Simulation summary

Calculations on amorphous Ba0.5Ti0.5O0.91N0.39 on 4H-SiC with r²SCAN with hybrid band edges (remark: a learned potential made the glass) yield a valence band offset (barrier for holes) of 0.747 eV.

With HSE06 + SOC, we obtain for Si0.0625Ge0.90625Sn0.03125/Si on Si(110) (remark: a layer has next to no gap) a barrier height for electrons going from Si₀.₀₆₂₅Ge₀.₉₀₆₂₅Sn₀.₀₃₁₂₅ to Si of -0.0351 eV and a calculated band gap Eg of Si of 1.12 eV.

With r²SCAN+rVV10, we obtain for KMgF₃(100) [Pm3̄m] grown on NdSF(001) [P4/nmm] an interface separation energy of 0.606 J/m², a shortest interfacial contact distance of 2.70 Å and an interface dipole Δ of 0.586 eV.

With r²SCAN+rVV10, we obtain for Ti(101̄0) [P6₃/mmc] grown on AlGaN₂(010) [Pmc2₁] [wurtzite (10-10)], coincidence cell 2 (remark: this method failed a lab check: work of separation) an interface separation energy of 3.40 J/m².

Calculations on NaI(100) [Fm3̄m] grown on MnO(100) [Fm3̄m] with r²SCAN+rVV10 yield an interface separation energy of 0.359 J/m², a shortest interfacial contact distance of 3.26 Å and an interface dipole Δ of -0.500 eV.

Calculations on P63/mmc PtSn(10-10) on Pm-3m BaZrO3(100) with r²SCAN+rVV10 with HSE06 band edges (remark: this method failed a lab check: a barrier's change between two metals on one substrate) yield an n-type barrier height of 1.38 eV and a p-type barrier height of 3.30 eV.

With r²SCAN+rVV10, we obtain for CuAlSe₂(110) [I4̄2d] grown on CdTe(100) [F4̄3m], coincidence cell 2 an interface separation energy of 0.312 J/m², a shortest interfacial contact distance of 2.67 Å and an interface dipole Δ of 0.364 eV.

With r²SCAN+rVV10 with HSE06 band edges, we obtain for P42/mnm MgF2(110) on P42/mnm SnO2(101), fit 4 a barrier height for holes going from MgF₂ to SnO₂ of -2.63 eV and a barrier height for electrons going from SnO₂ to MgF₂ of 4.15 eV.

With GGA-PBEsol, we obtain for ScTi₃V₄W₄B₈C₄ (#38) a bulk elastic modulus of 289 GPa.

With r²SCAN+rVV10 with HSE06 band edges, we obtain for YOF(011̄2) [R3̄m] with a SrZnF₄(112) [I4₁/a] overlayer a barrier height for holes going from SrZnF₄ to YOF of -2.25 eV and a barrier height for electrons going from YOF to SrZnF₄ of -1.25 eV.

With r²SCAN+rVV10 with HSE06 band edges, we obtain for GeO₂(110) [P4₂/mnm] with a HfS₃(001) [P2₁/m] overlayer a barrier height for holes going from HfS₃ to GeO₂ of 2.72 eV and a barrier height for electrons going from GeO₂ to HfS₃ of 0.912 eV.

With r²SCAN+rVV10 with HSE06 band edges, we obtain for MgCN₂(011̄2) [R3̄m] with a Ca₃BiN(100) [Pm3̄m] overlayer a barrier height for holes going from Ca₃BiN to MgCN₂ of 3.43 eV and a barrier height for electrons going from MgCN₂ to Ca₃BiN of -0.885 eV.

Calculations on a film of PtSi on InGaAs₂(001) with r²SCAN yield an areal energy density of the interface of 0.776 J/m².

With r²SCAN, we obtain for the (110) surface of LuRu2Ga (Fm-3m) a surface energy σ of 1.60 J/m².

Calculations on ScTaNi2Al2 (Cmc21) with r²SCAN yield a cell volume per atom of 14.5 Å^3/atom.

With r²SCAN+rVV10, we obtain for Xe(111) [Fm3̄m] grown on CaAl₄O₇(110) [C2/c] an interface separation energy of 0.214 J/m², a shortest interfacial contact distance of 2.96 Å and an interface dipole Δ of -0.641 eV.

Calculations on MoP(101̄0) [P6̄m2] deposited on B₄C(010) [Cm] with r²SCAN+rVV10 with HSE06 band edges (remark: this method failed a lab check: a barrier's change between two metals on one substrate) yield an n-type barrier height of 2.29 eV and a p-type barrier height of 1.49 eV.

With r²SCAN+rVV10, we obtain for P63/mmc AuSn(10-10) on Fm-3m NaBr(100), fit 2 a shortest interfacial contact distance of 3.14 Å and an interface dipole Δ of 0.644 eV.

With r²SCAN+rVV10, we obtain for Fm-3m ScS(100) on F-43m GaSb(100), fit 2 a shortest interfacial contact distance of 2.72 Å and an interface dipole Δ of -1.58 eV.

With r²SCAN+rVV10, we obtain for Fm-3m Xe(100) on Fm-3m PbTe(100) an interface separation energy of 0.162 J/m², a shortest interfacial contact distance of 4.00 Å and an interface dipole Δ of -0.214 eV.

With r²SCAN+rVV10, we obtain for Tc(101̄1) [P6₃/mmc] grown on CdF₂(110) [Fm3̄m] (remark: this method failed a lab check: work of separation) an interface separation energy of 1.57 J/m².

Calculations on Ba₅Ta₄O₁₅(0001) [P3̄m1] with an InF₃(011̄2) [R3̄c] overlayer with r²SCAN+rVV10 with HSE06 band edges yield a barrier height for holes going from InF₃ to Ba₅Ta₄O₁₅ of -5.04 eV and a barrier height for electrons going from Ba₅Ta₄O₁₅ to InF₃ of -2.95 eV.

Calculations on P63mc PbI2(0001) [4H polytype] on R-3m MgB9N(0001) with r²SCAN+rVV10 yield an interface separation energy of 0.295 J/m², a shortest interfacial contact distance of 3.17 Å and an interface dipole Δ of -0.0752 eV.

With r²SCAN, we obtain for ZnInNS (Pna21) a formation enthalpy of -0.47 eV/atom.